First-principles data

crystal, space group, system, theory, electron band mass [mₑ], expt.
beta-tridymite SiO2, "P6_3/mmc, hexagonal", "+1.6% biaxial strain parallel to (10-10), zero out-of-plane strain", PBE, 0.55, "SiO2 (amorphous): electron mass = 0.5 m_e (film, tunnelling effective mass, thermally grown thin oxide, Fowler-Nordheim tunnelling)"
rock-salt KBr, -, at p = 1 GPa, r2SCAN, 0.38, "KBr (Fm-3m) at ambient pressure: electron mass = 0.7 m_e (polaron mass, cyclotron resonance)"